| crystal | space group | system | theory | remark | formation energy E<sub>f</sub> [eV] |
|---|---|---|---|---|---|
| Au<sub>4</sub>Cu | C2/m, no. 12 | neutral point defect Au<sub>Cu</sub>, Au-rich limit, 30-atom supercell | PET-MAD-S 1.6 (machine-learned potential) | doubtful: it relaxed to a cell whose proportions differ from the given one's by over 8% | 0.05 |
| MgPb<sub>3</sub>S<sub>2</sub>Se<sub>2</sub> | Pmm2, no. 25 | neutral point defect V<sub>Se</sub> (site 1 of 2), relative to the pure elements, supercell of 32 atoms | DFT (PBEsol) | - | 2.24 |
| In<sub>2</sub>Ga<sub>3</sub>Al<sub>2</sub>Sb<sub>7</sub> | Imm2, no. 44 | neutral point defect Al<sub>Sb</sub> (site 5 of 7), relative to the pure elements, supercell of 28 atoms | rev-vdW-DF2 | doubtful: it includes the strain energy of another functional's geometry | 1.23 |
| Ag<sub>7</sub>Te<sub>3</sub>Se | Cm, no. 8 | neutral point defect Te<sub>Ag</sub> (site 2 of 5), relative to the pure elements, supercell of 33 atoms | OFR2 | doubtful: it includes the strain energy of another functional's geometry | 1.08 |